Calculated properties

otherwise Cl-covered Ge(001) with a (2×1) reconstruction, reaction Br* + H* → HBr(g) (recombinative desorption) at the two atoms of one dimer (Ge-Br and Ge-H), surface cell area 2.56 nm² by RPBE//r2SCAN+rVV10 (remark: not checked against measurements) -> energy of reaction to the separated products 1.32 eV, energy of reaction to the adsorbed products (desorption not included) 1.20 eV, E_des of the gaseous product 0.12 eV
dissociation step *CCHCHCHCCC → *CCHCHCHC + *C2 on the (110) facet of RuAl terminated by both Al and Ru by rev-vdW-DF2 (remark: not checked against measurements) -> energy change of the surface reaction, each species adsorbed on its own -0.27 eV
Si₂H₆* → 2 SiH₃* reaction on silicon-terminated tetragonal MoSi₂(112) precovered with 16.9 fluorine atoms per nm², 1.24 nm² surface supercell by RPBE//rev-vdW-DF2 (remark: not checked against measurements; the surface itself rearranges; the layer rearranges into a higher form than its reference, and a lower one may exist; the layer has a lower arrangement that the search missed; may include a further rebuilding of the surface) -> energy change of the surface reaction, each species adsorbed on its own 1.97 eV
fluorinated monoclinic HfO2(-111), with 18.3 F per nm², ligand transfer F* + SiFCl3 → Cl* + SiF2Cl2, which hands Cl to a top Hf atom (originally bonded to 5 F and 3 O), 1.31 nm² cell by RPBE//r2SCAN+rVV10 (remark: not checked against measurements; other bonds change too; the product has a lower form; the starting site has a lower form; the surface is metastable, as it has a lower form) -> net reaction energy including product desorption, relative to the separated reactants 1.11 eV, desorption energy (E_des) of the gas-phase product -0.18 eV
the reaction Al(C2H5)2(dmap)* → Al(C2H5)2* + dmap* on Al/Cu-terminated θ-CuAl2(101), dmap: 1-dimethylamino-2-propoxide by rev-vdW-DF2 (remark: this method puts whole depositions too far uphill) -> energy change of the surface reaction, each species adsorbed on its own 0.19 eV
reaction cyclo[CH(Si)CHCHCHCH]* → (Cp)* + Si* on Si-terminated Mo5Si3(110) by optB88-vdW//rev-vdW-DF2 (remark: not checked against measurements) -> energy change of the surface reaction, each species adsorbed on its own 0.53 eV
the reaction HCOOH* → HCOO* + H* on Ru(0001) precovered with 0.6 cymene per nm², 1.59 nm² cell, cymene: p-cymene by RPBE//rev-vdW-DF2 (remark: not checked against measurements) -> energy change of the surface reaction, each species adsorbed on its own -0.86 eV
fluorinated In₂O₃(111) surface of the bixbyite phase at a F coverage of 10.1 nm⁻², etch step HBr(g) → Br (on 1 In) + H (on 1 O) (HBr splitting its H-Br bond, starting over In and O), surface unit cell of 1.78 nm² by RPBE//r2SCAN+rVV10 (remark: not checked against measurements; the surface has many forms, and lower ones may exist) -> product energy with respect to the separated reactants -0.33 eV
Al(CH₃)F₂* dissociation to AlF₂* + CH₃* on Ni₂Al₃(10-11)-Al by optB88-vdW//rev-vdW-DF2 (remark: this method puts whole depositions too far uphill) -> energy change of the surface reaction, each species adsorbed on its own 0.42 eV
reaction Rh(acac)(cod)* → Rh(cod)* + acac* on Rh(211), acac: acetylacetonate, cod: 1,5-cyclooctadiene by r2SCAN+rVV10//rev-vdW-DF2 (remark: this method puts whole depositions too far uphill; the slab's lower magnetic state isn't used) -> energy change of the surface reaction, each species adsorbed on its own -0.70 eV
amorphous GeSe₂ network, reaction Ge-Se + NH3 → Ge-NH2 + H-Se of one molecule with one Ge-Se bond, one representative site, d(Ge–Se) = 2.4 Å, ∠Ge–Se–Ge = 101°, attacked Ge bound to 4 Se, leaving Se to 2 Ge by r2SCAN on r2SCAN+rVV10 geometries (remark: the same calculation in r2SCAN+rVV10 missed its lab check on reaction energies; a learned potential made the glass) -> overall reaction energy from the free gas molecule and guest-free glass to the product (negative if downhill) 1.15 eV
pristine amorphous Al₂O₃, etch step SF4(g) → F (on 1 Al) + SF3 (on 1 O) (SF4 breaking its S-F bond), 1.11 nm² supercell by rev-vdW-DF2//r2SCAN+rVV10 (remark: not checked against measurements; one patch of a glass that a learned potential made) -> energy of reaction (infinitely separated reactants to product) -2.05 eV